Simulation summary

amorphous InGaZnO4, In atom (bonded to 6 O; 3.44 Å from the defect) at interstitial H (charge +1; as a hydroxyl; nearest metals In at 2.5 Å, Ga at 2.6 Å, Ga at 2.7 Å, Zn at 2.7 Å and In at 3.0 Å)
functional: r²SCAN
remark: such values missed their lab check, which had only other elements; a learned potential made the glass
C_Q(¹¹⁵In): 164 MHz
asymmetry parameter η of the electric field gradient tensor: 0.80